First-principles data

compound  symmetry  system  method  remark  result
adsorbate-free Al(111) surface  -  ordered monolayer of the carboxylic acid C11H5F17O2 (R-COOH → RCOO* + ½ H2, R = 1H,1H,2H,2H-perfluorodecyl), coverage 2.42 molecules nm⁻², 1 per surface cell  BEEF-vdW on rev-vdW-DF2 geometries  this kind of calculation missed its lab check; such changes were mostly too negative; a thicker slab binds a little more weakly  coating-induced work function change -0.62 eV
interstitial Co in a-C:H (36 at.% H)  -  mean of per-cell minimum-energy sites  DD-PBE0 on r2SCAN geometries  not checked against measurements; the glass is a bond-switching model; charge or spin leaves the guest in some cells  donor level (+1/0) above Ev 1.51 eV
monoclinic zirconium dioxide  -  substitutional lanthanum impurity at the zirconium site adjacent to a substitutional titanium impurity at the zirconium site, charge 0, spin 1/2, about C1 symmetry, nucleus: O with 1 Ti at 1.89 Å, 1 Zr at 2.14 Å, 1 O at 2.16 Å and 1 La at 2.50 Å, 2.16 Å from the atom with the most spin  PBEsol on HSE06 geometries  a lower, rearranged state exists  a_iso(¹⁷O) -36.8 MHz; A_dip(¹⁷O) (A∥ = A_iso + 2A_dip) -49.6 MHz; ¹⁷O quadrupole coupling constant -4.53 MHz; spin-up minus spin-down electron count in the atom's Voronoi cell 0.320 electrons
gas-phase dissociation CoCp(C2Me2)⁻ → Co(C2Me2)⁻ + Cp  -  C2Me2: 2-butyne  ωB97M-V//ωB97X-D3(BJ)  not checked against measurements; a ground state's spin is unsure  0 K dissociation energy 4.26 eV
O adatom on Ru(0001) with a preadsorbed methylcyclopentadienyl coverage of 1.9 nm⁻²  -  1.59 nm² surface supercell  rev-vdW-DF2  -  net QTAIM charge on the adsorbate -0.89 e; work function shift upon adsorption 0.01 eV; upper end of the adsorbate's harmonic vibrational spectrum 463 cm-1
wurtzite GaN  P63mc  Mn on Ga's site next to P on N's site, charge +2, spin 1, about C3v symmetry, nucleus: Ga with 4 N at 1.91 to 2.02 Å, 2.96 Å from the atom with the most spin, mean of 3 alike  DD-PBE0 on HSE06 geometries  -  nuclear quadrupole coupling constant (NQCC) of gallium-69 29.1 MHz; spin-up minus spin-down electron count in the atom's Voronoi cell 0.009 electrons
amorphous In-Zn oxide (In:Zn = 2:1)  -  O atom (bonded to 4 Zn; 3.18 Å from the defect) at an O vacancy (charge 0; the missing O was bonded to 3 In and 1 Zn; nearest metals Zn at 1.8 Å, In at 1.8 Å, In at 2.5 Å, In at 2.7 Å and Zn at 3.8 Å)  r2SCAN  such values missed their lab check; a learned potential made the glass  ¹⁷O QCC (C_Q) 1.15 MHz; EFG asymmetry parameter η 0.35
reaction Si2H6* → 2 SiH3* on Si-terminated Mo3Si(110) precovered with 3.7 PF3 per nm²  -  1.35 nm² surface supercell  rev-vdW-DF2  this method missed its lab check on clean surfaces' barriers; the layer rearranges into a higher form than its reference, and a lower one may exist; the saddle is mainly another motion than the bond's breaking  intrinsic activation energy of the surface step, from the adsorbed reactant 0.15 eV; ETS − E(separately adsorbed products) 0.71 eV; apparent activation barrier, referenced to the gas-phase reactant -0.79 eV
InN (000-1) face covered with adsorbed hydrogen  -  reaction Mg(C5H5)2(g) + H* → MgC5H5* + C5H6(g) (exchange with a surface group; the molecule's C atom bonds to the surface group's H atom, and the rest of the molecule stays on the surface) at a surface N atom, 3/4 ML H, 1.30 nm² supercell  transition-state theory on HSE06-D3(BJ)//r2SCAN+rVV10  not checked against measurements; a lower path may exist; the saddle may be that of another motion  log10 of the rate constant in s⁻¹ from the adsorbed state at 400 °C 1.7; log10 of the rate constant in s⁻¹ from the adsorbed state at 550 °C 3.8; log10 of the rate constant in s⁻¹ from the adsorbed state at 700 °C 5.2
HBr adsorbate on a Sc/Si-terminated ScSi(010) slab (bulk axes c < a < b)  -  -  r2SCAN+rVV10//rev-vdW-DF2  the same calculation in rev-vdW-DF2 missed its lab check; some starts fell apart, so it may be short-lived  ΔE_ads (negative for stable adsorption) -0.46 eV
a shorted capacitor of polar (Pca21) Hf0.5Zr0.5O2 (001) between W(110) electrodes  -  8 cation planes thick, ordered alloy, bcc W strained to fit the film, single domain, polarization counted from cubic fluorite, with Ga in place of all the outermost cations and 1/2 O removed for each outermost cation at its top interface, polarized toward the top interface  RPBE on r2SCAN+rVV10 geometries  the same calculation in HSE06 missed its lab check; an interface reacted  electron SBH at the interface on the tail side of the polarization vector 1.37 eV; φBn at the interface where P points from the film into the electrode 1.70 eV; Schottky barrier for holes ΦBp (P away from the contact) 2.77 eV; hole injection barrier at the electrode to which the polarization points 2.45 eV
β-Ga2O3  C2/m  Ir on Ga's site, octahedral Ga site, neutral, 1e20 defects/cm³  PBEsol (partly with r2SCAN force constants) + T-matrix and Boltzmann transport  the same calculation in r2SCAN missed its lab check  ⟨τph-def⁻¹⟩ at 1.5 THz 2.2 ns⁻¹; ⟨τph-def⁻¹⟩ at 2 THz 7.5 ns⁻¹; ⟨τph-def⁻¹⟩ at 3 THz 20 ns⁻¹; ⟨τph-def⁻¹⟩ at 4 THz 28 ns⁻¹; ⟨τph-def⁻¹⟩ at 6 THz 33 ns⁻¹
gas-phase dissociation SnMe2(tBu) → SnMe2 + tBu  -  -  CCSD(T)//ωB97X-D3(BJ)  not checked against measurements  bond dissociation energy (BDE) at 0 K 1.36 eV
clean monoclinic HfO2(-111) surface  -  one impact of a neutral 50 eV Xe atom, normal incidence, aimed 0.1 Å from the highest Hf atom, on a line passing 1.69 Å from O at the top and 0.10 Å from Hf 0.9 Å below the top, slab at 0 K, depth measured below the host's highest atom, negative above it  r2SCAN molecular dynamics  one trajectory, not a mean  potential energy gained by the system at time 45.4 fs 25.13 eV; potential energy gained by the system at time 81.2 fs 18.98 eV; potential energy gained by the system at time 110.9 fs 28.08 eV; potential energy gained by the system at time 139.2 fs 32.05 eV; potential energy gained by the system at time 167.8 fs 32.90 eV; potential energy gained by the system at time 209.6 fs 29.27 eV
4H-silicon carbide  No. 186  substitutional tantalum impurity at the carbon site, 4H crystal with 1E20 cm-3 defects of charge +3, Ta shifted off the k-type C site as in a vacancy-interstitial complex, carrier-phonon scattering omitted, orientation-averaged  PBEsol (partly with r2SCAN force constants) + T-matrix and Boltzmann transport  the same calculation in r2SCAN missed its lab check on dopants that give free carriers; the defect's scattering is probably a little low; from a small supercell, whose images affect the defect strongly  lattice thermal conductivity (T = 300 K, boundary mean free path Λb = 20 nm) 18.6 W m⁻¹ K⁻¹; lattice thermal conductivity (T = 300 K, boundary mean free path Λb = 100 nm) 30.7 W m⁻¹ K⁻¹; lattice thermal conductivity (T = 300 K, boundary mean free path Λb = 1000 nm) 42.5 W m⁻¹ K⁻¹
inward O diffusion at W(110)  -  10.5 O/nm² (6/cell), weakest-bound adatom, surface → subsurface (≤ 2.15 Å deep), most stable site of each, rest on the surface  RPBE on rescaled rev-vdW-DF2 geometries  not checked against measurements; the saddle leads to a state with another adatom moved  overall activation barrier Ea (not ZPE-corrected) 3.82 eV
elementary step Si3H8* → SiH3SiH2SiH2* + H* on the Co/Si-terminated CoSi(100) surface precovered by 0.6 iPr-dad nm⁻²  -  1.56 nm² cell, iPr-dad: 1,4-diisopropyl-1,4-diazabutadiene  harmonic transition-state theory on r2SCAN+rVV10//rev-vdW-DF2  the same calculation in rev-vdW-DF2 missed its lab check on clean surfaces' barriers; the slab's lower magnetic state isn't used  log10 of the reactive sticking probability at 300 °C, assuming no blocking by the layer 0.0
reaction Ni(CH2CHCH2)(Cp)* → Ni(Cp)* + CH2CHCH2* on Ni-terminated δ-Ni2Si(100) (axes b < a < c) precovered with 13.4 Si per nm²  -  1.05 nm² surface supercell  rev-vdW-DF2  this method missed its lab check on clean surfaces' barriers; the surface itself rearranges; it binds differently on the clean surface; the clean surface's value is doubtful  ΔETS relative to the clean surface (gas-phase reference for both) 0.92 eV
a-GeO2  -  one Ar atom, at one cell's bottleneck, in a ring of 11 Ge and 11 O atoms, centred 1.79 Å from the nearest atom of the undisturbed glass, closest contact Ar to O 2.65 Å  r2SCAN+rVV10  not checked against measurements; a learned potential made the glass  percolation barrier for permeation through the glass, measured from the free gas 1.52 eV; diffusion activation energy ED (maximum along the most favourable pathway through the glass, measured from the most stable site) 1.73 eV; ZPE-corrected minus uncorrected permeation barrier 0.02 eV
clean Ge(100)-p(2×2) surface with asymmetric dimers  -  surface Ge atom (bonded to 3 Ge, and to Zr of the adsorbate; 0.4 Å below the adsorbate-free surface's top heavy atom; one of 2 alike) beside the adsorbed product of the step ZrCl4 → ZrCl3* + Cl*, adsorbate coverage of 0.78 per nm²  r2SCAN ΔSCF on r2SCAN+rVV10 geometries  its lab check passed, but had no case like this; a 3p hole stands in for the 3d one; the product may have lower forms  binding energy Eb of the germanium 3d5/2 level with respect to the vacuum level of the surface without adsorbates (calibrated to one measured line) 33.32 eV; Ge 3d5/2 core-level shift with respect to the substrate line -0.48 eV; initial-state contribution to the Ge 3d5/2 core-level shift relative to the substrate peak -0.50 eV; screening component of the substrate-referenced germanium 3d5/2 binding-energy shift 0.02 eV
interstitial O near the interface of amorphous ZrO2 on amorphous Al2O3  -  1.2 Å into the amorphous Al2O3 from interface 2, bonded to 1 Al + 1 O + 1 Zr at charge 0, bonded to 2 Al + 1 Zr at charge -2  HISS  one site in one model; the defect moves or rebonds away from this site; not converged with the cell's size; its depth differs with its charge; the same calculation in HSE06 missed its lab check  Hubbard U of the defect level, U_eff, with q = -1 as the middle charge state -1.07 eV
AlH3(N(CH3)3) adsorbed on Mo(110) precovered with 2.9 (CH3)3CN per nm²  -  1.75 nm² surface supercell  RPBE//rev-vdW-DF2  the same calculation in rev-vdW-DF2 missed its lab check on clean surfaces; it may split as it lands  ΔE_ads (negative for stable adsorption) -0.68 eV
N on O's site near the interface of monoclinic HfO2(001) on amorphous SiO2  -  0.5 Å inside m-HfO2 from interface #2, site bound to 2 Hf plus 1 Si  HSE06  one site in one model; this method missed its lab check  isotropic hyperfine coupling constant A_iso of the 14N nucleus with the most spin density, charge state 0 23.7 MHz
ruthenium monosilicide  No. 221  compressed along the [110] axis, cell otherwise free to relax  r2SCAN  run without spin, though a magnetic state lies lower at the highest stress  compressive Cauchy stress at a compressive strain of 0.8% 1.98 GPa; compressive Cauchy stress at a compressive strain of 2% 5.57 GPa; compressive Cauchy stress at a compressive strain of 4% 12.9 GPa; compressive Cauchy stress at a compressive strain of 6% 21.0 GPa; compressive Cauchy stress at a compressive strain of 8% 29.9 GPa
MoPt2-type WPt2  -  -  r2SCAN + spin-orbit coupling + Boltzmann transport  the same calculation in r2SCAN missed its lab check  ρph along the a axis at 373 K 13.1 μΩ cm; b-axis phonon-limited resistivity at 373 K 28.5 μΩ cm; ρph along the c axis at 373 K 65.2 μΩ cm; average electrical resistivity over crystal directions at 373 K, phonon scattering only 23.6 μΩ cm
Ta2AlC  P63/mmc  Na on Ta's site  PBEsol on r2SCAN geometries  not checked against measurements  defect formation energy of dissolved Na, chemical potentials fixed by bulk Na and bulk Ta 3.27 eV
isolated Cl2 molecule on unsupported graphene perforated by a one-ring, six-atom pore  -  chemisorbed, molecule dissociated  RPBE-D3(0) on r2SCAN+rVV10 geometries  one such state, which may not be the lowest  largest antiparallel local magnetic moment (magnitude, within the PAW sphere) 0.50 Bohr magnetons; magnitude of the largest atomic moment in its PAW sphere 0.50 Bohr magnetons
β-Si3N4(0001) with 6.0 NH2 and 6.0 NH per nm²  -  loss peak (mostly the N-H stretch of hydrogen-bonded NH2 bonded to Si) in the infrared difference spectrum (after less before, reacting groups only, field normal to the surface, 20 cm-1 line width) of the step N-Hf(NH2)(NMe2)2* + NH3 → N-Hf(NH2)2(NMe2)* + HNMe2 (earlier: Hf(NMe2)4 binds at N-H and loses NMe2 as HNMe2, then NH3 replaces the grafted group's NMe2 with NH2, releasing HNMe2), 1.5 nm² cell  r2SCAN+rVV10  not checked against measurements; the product may have lower forms  loss of infrared intensity per cell, expressed as that of a single line of equal height 89 km/mol
gallium(III) arsenide  -  substitutional sulfur impurity at the arsenic site adjacent to a substitutional tin impurity at the gallium site, lowest-energy structure taken separately for each charge  HSE06  -  minimum principal component of the elastic dipole tensor for q = 0 (positive = expansive) 1.0 eV; P2 (q = 0), elastic dipole tensor eigenvalue with P1 ≤ P2 ≤ P3 (positive for expansion) 1.0 eV; largest principal value of the elastic dipole tensor in charge state 0 (positive for lattice expansion) 12.7 eV
perovskite SrZrO3 with 1 Sr vacancy and 1 O vacancy in 8 formula units  -  lowest arrangement found, stress-free, space group Pm  r2SCAN+rVV10  not checked against measurements  ⟨Sr–X⟩ bond length 2.670 Å; shortest Sr–ligand distance 2.493 Å; effective coordination number (ECoN) of Sr 7.9; maximum Sr displacement from the ideal position 0.30 Å; ⟨Zr–X⟩ bond length 2.080 Å; shortest Zr–ligand distance 1.972 Å
hydroxylated anatase TiO2(001) slab with 4.7 terminally bound OH per nm² of surface  -  C atom (in C2H5O; bonded to 2 H, O and C) of the adsorbed product of the step OH* + EtOH → OEt* + H2O, adsorbate coverage of 0.78 per nm²  r2SCAN ΔSCF on r2SCAN+rVV10 geometries  the real surface's full reconstruction is left out; the product may have lower forms  binding energy Eb of the carbon 1s level with respect to the vacuum level of the surface without adsorbates (calibrated to one measured line) 291.70 eV
OH⁻ attack on a Cd(OH)(H2O)2-SH cluster representing CdS with Cd–S bond rupture in aqueous medium  -  extra explicit H2O: 3, etchant: 1 mol/L, reaction type: hydrolysis  ωB97M-V/SMD//B3LYP-D4  this method missed its lab check; the metal has fewer neighbors than in many solids, so may react far more easily than its film; the metal may hold too few waters; ωB97M-V's barriers on metals are below measured ones  gas-phase electronic energy term in the Gibbs free energy barrier ΔG‡ at 25 °C 110.9 kJ mol⁻¹; implicit-solvent correction to the activation free energy at 25 °C -42.9 kJ mol⁻¹; zero-point energy contribution to the Gibbs free energy of activation at 25 °C -5.5 kJ mol⁻¹; thermal enthalpy part of the Gibbs energy barrier at 25 °C 0.8 kJ mol⁻¹; contribution of the entropy of activation to ΔG‡ at 25 °C (−TΔS‡) -2.5 kJ mol⁻¹